Computed values

Q: What does rev-vdW-DF2 give for CN2OS2 (P212121)?
A: The photon energy at which the absorption coefficient reaches 10 μm⁻¹ is 2.504 eV, the reflectance at 589 nm is 18.49 %, the refractive index at 589 nm is 2.509, the k (589 nm) is 0.000, the refractive index at 193 nm is 1.569 and the k (193 nm) is 0.805.

Task: estimate the B3PW91 result for Sc2ZnGeO5 (P3m1).
Answer: photon energy at which the absorption coefficient reaches 10 μm⁻¹ 4.021 eV, reflectance at 589 nm 15.69 %, refractive index at 589 nm 2.312, k (589 nm) 0.000, refractive index at 193 nm 2.777 and k (193 nm) 1.067

Task: estimate the LAK result for ZnHF (Pmn2_1) (constrained to the MgHF lattice).
Answer: photon energy at which the absorption coefficient reaches 10 μm⁻¹ 3.908 eV, reflectance at 589 nm 11.05 %, refractive index at 589 nm 1.996, k (589 nm) 0.000, refractive index at 193 nm 1.724 and k (193 nm) 0.696

Q: What does M06-SX give for N (C2221) (at 2 GPa)?
A: The photon energy at which the absorption coefficient reaches 10 μm⁻¹ is 10.64 eV, the reflectance at 589 nm is 3.141 %, the refractive index at 589 nm is 1.431, the k (589 nm) is 0.000, the refractive index at 193 nm is 1.508 and the k (193 nm) is 0.000.
As measured, N2 (solid) at ambient pressure has a refractive index of 1.22 (at 488 nm, 60 K).

Task: estimate the LDA+U result for Ti4Co3IrBi4 (P-43m).
Answer: photon energy at which the absorption coefficient reaches 10 μm⁻¹ 1.559 eV, reflectance at 589 nm 61.48 %, refractive index at 589 nm 5.320, k (589 nm) 3.912, refractive index at 193 nm 1.454 and k (193 nm) 2.089

Task: estimate the HSE06 hybrid DFT result for Sc6TeO12 (R-3) (external pressure of 4 GPa).
Answer: photon energy at which the absorption coefficient reaches 10 μm⁻¹ 6.628 eV, reflectance at 589 nm 10.48 %, refractive index at 589 nm 1.958, k (589 nm) 0.000, refractive index at 193 nm 2.464 and k (193 nm) 0.111

Task: estimate the r2SCAN meta-GGA result for reidite (ZrSiO4) (I41/a).
Answer: photon energy at which the absorption coefficient reaches 10 μm⁻¹ 4.930 eV, reflectance at 589 nm 12.23 %, refractive index at 589 nm 2.075, k (589 nm) 0.000, refractive index at 193 nm 2.618 and k (193 nm) 0.525
In experiments on ZrSiO4 (zircon, I41/amd), the refractive index is 1.923 (white light).

Q: What does DFT (PBEsol) give for InSO3H (P-1) (constrained to the InSeO3H lattice)?
A: The photon energy at which the absorption coefficient reaches 10 μm⁻¹ is 3.260 eV, the reflectance at 589 nm is 14.21 %, the refractive index at 589 nm is 2.191, the k (589 nm) is 0.181, the refractive index at 193 nm is 1.957 and the k (193 nm) is 0.988.

Q: What does evGW0@r2SCAN give for TiGeO4 (C2/m)?
A: The photon energy at which the absorption coefficient reaches 10 μm⁻¹ is 5.659 eV, the reflectance at 589 nm is 11.75 %, the refractive index at 589 nm is 2.043, the k (589 nm) is 0.000, the refractive index at 193 nm is 2.615 and the k (193 nm) is 0.965.

Q: What does GW (G0W0@HSE06) give for KNaZnCdSbP (P3m1)?
A: The photon energy at which the absorption coefficient reaches 10 μm⁻¹ is 2.115 eV, the reflectance at 589 nm is 30.39 %, the refractive index at 589 nm is 3.389, the k (589 nm) is 0.459, the refractive index at 193 nm is 1.157 and the k (193 nm) is 1.576.

Q: What does HSE06 hybrid DFT give for LaCu2BiO2S2 (Cmm2)?
A: The photon energy at which the absorption coefficient reaches 10 μm⁻¹ is 2.986 eV, the reflectance at 589 nm is 24.12 %, the refractive index at 589 nm is 2.930, the k (589 nm) is 0.000, the refractive index at 193 nm is 2.774 and the k (193 nm) is 1.299.

Task: estimate the r2SCAN meta-GGA result for NaGaAsH (P6_3mc) (constrained to the NaGaPH lattice).
Answer: photon energy at which the absorption coefficient reaches 10 μm⁻¹ 3.186 eV, reflectance at 589 nm 24.92 %, refractive index at 589 nm 2.994, k (589 nm) 0.001, refractive index at 193 nm 2.066 and k (193 nm) 1.913

Task: estimate the evGW0@r2SCAN result for In3Al3Sb2As4 (P3m1).
Answer: photon energy at which the absorption coefficient reaches 10 μm⁻¹ 2.583 eV, reflectance at 589 nm 31.26 %, refractive index at 589 nm 3.518, k (589 nm) 0.242, refractive index at 193 nm 1.425 and k (193 nm) 2.667

Task: estimate the TASK result for Mn3MoO6 (R-3).
Answer: photon energy at which the absorption coefficient reaches 10 μm⁻¹ 0.835 eV, reflectance at 589 nm 17.09 %, refractive index at 589 nm 1.685, k (589 nm) 0.959, refractive index at 193 nm 1.762 and k (193 nm) 0.727

Task: estimate the HSE06 hybrid DFT result for K3SF (Pm-3m).
Answer: photon energy at which the absorption coefficient reaches 10 μm⁻¹ 4.375 eV, reflectance at 589 nm 7.953 %, refractive index at 589 nm 1.786, k (589 nm) 0.000, refractive index at 193 nm 2.130 and k (193 nm) 1.203

Task: estimate the HSE06 hybrid DFT result for Li2TlAsS4 (I-42m).
Answer: photon energy at which the absorption coefficient reaches 10 μm⁻¹ 3.701 eV, reflectance at 589 nm 17.25 %, refractive index at 589 nm 2.420, k (589 nm) 0.000, refractive index at 193 nm 2.288 and k (193 nm) 1.282

Q: What does N12-SX give for Pb2CdSn3S6 (C2/m)?
A: The photon energy at which the absorption coefficient reaches 10 μm⁻¹ is 1.345 eV, the reflectance at 589 nm is 48.95 %, the refractive index at 589 nm is 5.333, the k (589 nm) is 1.296, the refractive index at 193 nm is 0.967 and the k (193 nm) is 2.041.

Task: estimate the r2SCAN+rVV10 result for HgSnSeTe (P6_3mc).
Answer: photon energy at which the absorption coefficient reaches 10 μm⁻¹ 1.558 eV, reflectance at 589 nm 36.45 %, refractive index at 589 nm 3.689, k (589 nm) 1.110, refractive index at 193 nm 1.253 and k (193 nm) 1.935

Q: What does r2SCAN meta-GGA give for WTeO6 (R-3)?
A: The photon energy at which the absorption coefficient reaches 10 μm⁻¹ is 3.245 eV, the reflectance at 589 nm is 19.00 %, the refractive index at 589 nm is 2.545, the k (589 nm) is 0.000, the refractive index at 193 nm is 1.272 and the k (193 nm) is 1.258.

Task: estimate the rMS-RPBEl result for InAl4BAs6 (Cm).
Answer: photon energy at which the absorption coefficient reaches 10 μm⁻¹ 2.382 eV, reflectance at 589 nm 33.26 %, refractive index at 589 nm 3.708, k (589 nm) 0.238, refractive index at 193 nm 1.249 and k (193 nm) 2.638

Q: What does HSE06 hybrid DFT give for 2H-WSe2 ([1-100]–[11-20] shear strain: +3.38%)?
A: The photon energy at which the absorption coefficient reaches 10 μm⁻¹ is 2.178 eV, the reflectance at 589 nm is 38.42 %, the refractive index at 589 nm is 4.242, the k (589 nm) is 0.274, the refractive index at 193 nm is 2.441 and the k (193 nm) is 2.673.
As measured, unstrained WSe2 (P63/mmc) has a refractive index of 4.5.

Q: What does r2SCAN meta-GGA give for Cu2CdSiTe4 (Ama2)?
A: The photon energy at which the absorption coefficient reaches 10 μm⁻¹ is 1.350 eV, the reflectance at 589 nm is 31.23 %, the refractive index at 589 nm is 3.328, the k (589 nm) is 0.790, the refractive index at 193 nm is 1.620 and the k (193 nm) is 2.210.

Q: What does PBE0-1/3 give for CrSi2 (Fddd) (+1.12% shear strain between [010] and [100])?
A: The photon energy at which the absorption coefficient reaches 10 μm⁻¹ is 2.436 eV, the reflectance at 589 nm is 44.84 %, the refractive index at 589 nm is 5.053, the k (589 nm) is 0.014, the refractive index at 193 nm is 4.464 and the k (193 nm) is 2.805.
As measured, CrSi2 (P6222) has a refractive index of 1.214 (at 193.7 nm, polycrystalline film, synchrotron ellipsometry).

Task: estimate the DFT (PBEsol) result for Pb3GeSe4 (I4/mmm) (constrained to the Pb3SnSe4 lattice).
Answer: photon energy at which the absorption coefficient reaches 10 μm⁻¹ 1.103 eV, reflectance at 589 nm 62.22 %, refractive index at 589 nm 5.877, k (589 nm) 3.865, refractive index at 193 nm 1.093 and k (193 nm) 1.266

Q: What does r2SCAN meta-GGA give for NaCoRhF6 (P312) (constrained to the AgCoRhF6 lattice)?
A: The photon energy at which the absorption coefficient reaches 10 μm⁻¹ is 5.725 eV, the reflectance at 589 nm is 5.433 %, the refractive index at 589 nm is 1.593, the k (589 nm) is 0.118, the refractive index at 193 nm is 2.083 and the k (193 nm) is 1.107.

Task: estimate the v2-sregTM result for Nb2MoO8 (Cmm2) (constrained to the V2MoO8 lattice).
Answer: photon energy at which the absorption coefficient reaches 10 μm⁻¹ 2.898 eV, reflectance at 589 nm 19.97 %, refractive index at 589 nm 2.616, k (589 nm) 0.004, refractive index at 193 nm 1.752 and k (193 nm) 1.768

Q: What does r2SCAN meta-GGA give for CeNiGe (P6_3/mmc)?
A: The photon energy at which the absorption coefficient reaches 10 μm⁻¹ is 0.435 eV, the reflectance at 589 nm is 54.34 %, the refractive index at 589 nm is 2.884, the k (589 nm) is 3.191, the refractive index at 193 nm is 2.012 and the k (193 nm) is 2.047.

Task: estimate the HSE06 hybrid DFT result for LiAgAl2Sn2Se8 (Imm2) (uniaxial strain ∥ [001]: +0.5%).
Answer: photon energy at which the absorption coefficient reaches 10 μm⁻¹ 2.811 eV, reflectance at 589 nm 24.19 %, refractive index at 589 nm 2.879, k (589 nm) 0.379, refractive index at 193 nm 2.281 and k (193 nm) 2.392

Task: estimate the GAM result for wurtzstannite Cu2ZnSnS4.
Answer: photon energy at which the absorption coefficient reaches 10 μm⁻¹ 1.876 eV, reflectance at 589 nm 24.81 %, refractive index at 589 nm 2.799, k (589 nm) 0.676, refractive index at 193 nm 2.324 and k (193 nm) 1.720
In the lab, Cu2ZnSnS4 (I-4) shows a refractive index of 2.812 (at 619.9 nm, 300 K, spectroscopic ellipsometry).

Q: What does r2SCAN meta-GGA give for AgH2OCl (Pmma) (ε_biax = +1% in the (001) plane)?
A: The photon energy at which the absorption coefficient reaches 10 μm⁻¹ is 4.369 eV, the reflectance at 589 nm is 9.198 %, the refractive index at 589 nm is 1.871, the k (589 nm) is 0.002, the refractive index at 193 nm is 1.970 and the k (193 nm) is 0.562.

Q: What does DFT (PBEsol) give for Co2CrGaO6 (R3) (ε_biax = -1.6% in the (0001) plane)?
A: The photon energy at which the absorption coefficient reaches 10 μm⁻¹ is 0.619 eV, the reflectance at 589 nm is 41.80 %, the refractive index at 589 nm is 2.190, the k (589 nm) is 2.208, the refractive index at 193 nm is 1.745 and the k (193 nm) is 1.386.

Q: What does HSE06 hybrid DFT give for Mg2Hg2Zn3CdS8 (Pm)?
A: The photon energy at which the absorption coefficient reaches 10 μm⁻¹ is 3.592 eV, the reflectance at 589 nm is 19.38 %, the refractive index at 589 nm is 2.570, the k (589 nm) is 0.080, the refractive index at 193 nm is 2.654 and the k (193 nm) is 1.038.